Calculated properties

DFT-PBEsol predicts that a single Rh adatom on the Ru(10-10) surface has a shortest interatomic distance to Ru at the equilibrium adsorption site (lowest in energy) of 2.54 Å, a z_ad − z_top(clean) at the lowest-energy site of 1.48 Å, a Bader charge q in the most favorable site of -0.16 e and an adatom spin moment magnitude (Hirshfeld) at the preferred adsorption site of 0.00 μ_B.